Computed values

Q: What does transition-state theory on rev-vdW-DF2//r2SCAN+rVV10 give for the reaction Mo(NMe2)4 → C8H23MoN4* + H* (by C-H scission, on the surface's metal atoms; Mo(NMe2)4 = tetrakis(dimethylamido)molybdenum) at a full inhibitor layer of acetylacetone (enol) (bound by Hacac → C5H7O2* + ½ H2; 3.4 per nm²) on clean (100)-oriented TiN surface (supercell area 1.78 nm², p_gas = 10 Pa) (remark: not checked against measurements; from a constrained structure, not a true saddle; its electronic state is in doubt; the final products' energy is unknown; with estimated vibrations)?
A: The log10 of the net turnover frequency in s⁻¹ at 150 °C, neglecting competing reactions is -44.0, the log10 of the net turnover frequency in s⁻¹ at 250 °C, neglecting competing reactions is -36.9 and the log10 of the net turnover frequency in s⁻¹ at 350 °C, neglecting competing reactions is -32.0.

Task: estimate the transition-state theory on r2SCAN+rVV10 result for the reaction Mo(cht)(CO)3 → Mo(cht)(CO)2* + CO (Mo(cht)(CO)3 = tricarbonyl(cycloheptatriene)molybdenum) at a full inhibitor layer of acetylacetone (enol) (bound by Hacac + OH* → C5H7O2* + H2O; 3.6 per nm²) on amorphous Al2O3 with 7.2 OH per nm² (1.11 nm² cell, gas at 10 Pa) (remark: not checked against measurements; a surface atom is drawn up, over an unknown barrier; an unconfirmed saddle; one patch of a glass that a learned potential made; the slab has a lower form; with estimated vibrations).
Answer: log10 of the net turnover frequency in s⁻¹ at 150 °C, neglecting competing reactions -27.1, log10 of the net turnover frequency in s⁻¹ at 250 °C, neglecting competing reactions -22.3 and log10 of the net turnover frequency in s⁻¹ at 350 °C, neglecting competing reactions -19.1

Task: estimate the transition-state theory on optB88-vdW//r2SCAN+rVV10 result for the reaction O-H* + hexyne → O-(hexyne·H)* (hexyne = 3-hexyne) on a-SiO2 with a surface OH coverage of 4.1 per nm² (supercell area 1.45 nm², p_gas = 10 Pa) (remark: r2SCAN+rVV10 missed its lab check on sticking probabilities; one patch of a glass that a learned potential made; the slab has a lower form).
Answer: log10 of the net turnover frequency in s⁻¹ at 150 °C, neglecting competing reactions -6.7, log10 of the net turnover frequency in s⁻¹ at 250 °C, neglecting competing reactions -5.6, log10 of the net turnover frequency in s⁻¹ at 350 °C, neglecting competing reactions -4.9 and log10 of the net turnover frequency in s⁻¹ at 450 °C, neglecting competing reactions -4.5

Q: What does transition-state theory on ωB97M-V//r2SCAN+rVV10 give for the reaction [C4H11O3Si]* + Ru(tmm)(CO)3 → [C4H11O3Si]Ru(tmm)(CO)2* + CO (Ru(tmm)(CO)3 = tricarbonyl(trimethylenemethane)ruthenium) at a full inhibitor layer of butyltrihydroxysilane (bound by Si(nBu)(OH)3 + NH2* → SiC4H11O3* + NH3; 3.4 per nm²), less one molecule per cell, on a-Si3N4 surface bearing 4.3 NH2 groups and 4.3 NH groups per nm² (supercell area 1.16 nm², p_gas = 10 Pa) (remark: not checked against measurements; its edge-sharing tetrahedra may be unusually reactive; one patch of a glass that a learned potential made; the reference layer relaxed to a lower form; the slab has a lower form; with estimated vibrations)?
A: The log10 of the net turnover frequency in s⁻¹ at 150 °C, neglecting competing reactions is -12.7, the log10 of the net turnover frequency in s⁻¹ at 250 °C, neglecting competing reactions is -10.3 and the log10 of the net turnover frequency in s⁻¹ at 350 °C, neglecting competing reactions is -8.7.

Task: estimate the transition-state theory on HSE06-D3(BJ)//r2SCAN+rVV10 result for the reaction O-[C6H11]* + Ru(EtCp)2 → O-Ru(EtCp)* + [C6H11]EtCp* (Ru(EtCp)2 = bis(ethylcyclopentadienyl)ruthenium) at a full inhibitor layer of 3-hexyne (bound by hexyne + H* → C6H11*; 3.0 per nm²) on hydroxylated monoclinic ZrO2(-111), with 4.5 bridging OH per nm² (1.33 nm² cell, gas at 10 Pa) (remark: not checked against measurements; from a constrained structure, not a true saddle; the final products' energy is unknown; with estimated vibrations).
Answer: log10 of the net turnover frequency in s⁻¹ at 150 °C, neglecting competing reactions -95.7, log10 of the net turnover frequency in s⁻¹ at 250 °C, neglecting competing reactions -77.8 and log10 of the net turnover frequency in s⁻¹ at 350 °C, neglecting competing reactions -65.6

Task: estimate the transition-state theory on rev-vdW-DF2//r2SCAN+rVV10 result for the reaction [CH3S]* + Mo(CO)6 → [CH3S]Mo(CO)5* + CO at a full inhibitor layer of methanethiol (bound by MeSH → CH3S* + ½ H2; 7.8 per nm²) on bare molybdenum(110) (supercell area 1.54 nm², p_gas = 10 Pa) (remark: not checked against measurements; a product has no bond to the surface, and might desorb; from a constrained structure, not a true saddle; with estimated vibrations).
Answer: log10 of the net turnover frequency in s⁻¹ at 150 °C, neglecting competing reactions -24.3, log10 of the net turnover frequency in s⁻¹ at 250 °C, neglecting competing reactions -20.4 and log10 of the net turnover frequency in s⁻¹ at 350 °C, neglecting competing reactions -17.7

Q: What does transition-state theory on rev-vdW-DF2//r2SCAN+rVV10 give for the reaction RuCpEt(CO)2 → Ru(C5H5)Et(CO)* + CO (RuCpEt(CO)2 = dicarbonyl(cyclopentadienyl)(ethyl)ruthenium) on AlN(0001) with three NH2 and one NH3 per four surface Al atoms (supercell area 1.00 nm², p_gas = 10 Pa) (remark: this method missed its lab check on sticking probabilities; a lower path may exist; the polar slab has an unscreened field)?
A: The log10 of the net turnover frequency in s⁻¹ at 150 °C, neglecting competing reactions is -20.4, the log10 of the net turnover frequency in s⁻¹ at 250 °C, neglecting competing reactions is -16.5, the log10 of the net turnover frequency in s⁻¹ at 350 °C, neglecting competing reactions is -13.9 and the log10 of the net turnover frequency in s⁻¹ at 450 °C, neglecting competing reactions is -11.9.

Q: What does transition-state theory on rev-vdW-DF2//r2SCAN+rVV10 give for the reaction CCTBA → Co2(CO)6* + C6H10* (CCTBA = dicobalt hexacarbonyl tert-butylacetylene) on bare ruthenium(0001) (supercell area 1.01 nm², p_gas = 10 Pa) (remark: this method missed its lab check on sticking probabilities; a higher saddle may lie on the way; crowded by its periodic images; other bonds change too; the adsorbed molecule has a nearly broken bond; the product can fall back, so it assumes a further step that takes 1 s; the saddle covers only part of the step; the saddle may be that of another motion; with estimated vibrations)?
A: The log10 of the net turnover frequency in s⁻¹ at 150 °C, neglecting competing reactions is 3.5, the log10 of the net turnover frequency in s⁻¹ at 250 °C, neglecting competing reactions is 2.9, the log10 of the net turnover frequency in s⁻¹ at 350 °C, neglecting competing reactions is 2.5 and the log10 of the net turnover frequency in s⁻¹ at 450 °C, neglecting competing reactions is 2.3.

Q: What does transition-state theory on optB88-vdW//r2SCAN+rVV10 give for the reaction HfCp(NMe2)3 → Hf(C5H5)(NMe2)2* + NMe2* (HfCp(NMe2)3 = (cyclopentadienyl)tris(dimethylamido)hafnium) at a full inhibitor layer of butylamine (bound by BuNH2 → C4H10N* + ½ H2; 6.1 per nm²), less one molecule per cell, on bare tungsten(110) (supercell area 1.48 nm², p_gas = 10 Pa) (remark: not checked against measurements; from a constrained structure, not a true saddle; the final products' energy is unknown; with estimated vibrations)?
A: The log10 of the net turnover frequency in s⁻¹ at 150 °C, neglecting competing reactions is -85.7, the log10 of the net turnover frequency in s⁻¹ at 250 °C, neglecting competing reactions is -70.7 and the log10 of the net turnover frequency in s⁻¹ at 350 °C, neglecting competing reactions is -60.5.

Task: estimate the transition-state theory on HSE06-D3(BJ)//r2SCAN+rVV10 result for the reaction [C2H5S]* + HfCl4 → Cl* + [C2H5S]HfCl3 at a full inhibitor layer of ethanethiol (bound by EtSH + OH* → C2H5S* + H2O; 3.3 per nm²) on a-HfO2 with a surface OH coverage of 6.7 per nm² (supercell area 1.19 nm², p_gas = 10 Pa) (remark: not checked against measurements; from a constrained structure, not a true saddle; in the adsorbed product the ligand only bridges to the surface; one patch of a glass that a learned potential made; the constraint may raise the top; the products lie above the transition state; with estimated vibrations).
Answer: log10 of the net turnover frequency in s⁻¹ at 150 °C, neglecting competing reactions -1.5, log10 of the net turnover frequency in s⁻¹ at 250 °C, neglecting competing reactions 2.6 and log10 of the net turnover frequency in s⁻¹ at 350 °C, neglecting competing reactions 3.8

Q: What does transition-state theory on rev-vdW-DF2//r2SCAN+rVV10 give for the reaction [C5H4N]* + Ru(EtCp)2 → EtCp* + [C5H4N]Ru(EtCp)* (Ru(EtCp)2 = bis(ethylcyclopentadienyl)ruthenium) at a full inhibitor layer of pyridine (bound by pyridine → C5H4N* + ½ H2; 4.7 per nm²), less one molecule per cell, on bare copper(111) (supercell area 1.48 nm², p_gas = 10 Pa) (remark: not checked against measurements; from a constrained structure, not a true saddle; the final products' energy is unknown; with estimated vibrations)?
A: The log10 of the net turnover frequency in s⁻¹ at 150 °C, neglecting competing reactions is -49.4, the log10 of the net turnover frequency in s⁻¹ at 250 °C, neglecting competing reactions is -40.1 and the log10 of the net turnover frequency in s⁻¹ at 350 °C, neglecting competing reactions is -33.7.